Calculated properties

HSE06-D3(BJ)//r2SCAN+rVV10 predicts that HfCl4 adsorbed on a full inhibitor layer of butylphosphonic acid (bound by BuPO3H2 + OH* → PC4H10O3* + H2O; 3.4 per nm²) on a-SiO₂ slab with 4.1 surface OH per nm² (1.45 nm² supercell) (remark: not checked against measurements; includes a rearrangement of the surface; one patch of a glass that a learned potential made; the slab has a lower form) has an adsorption energy of the intact molecule, negative when bound of -2.02 eV.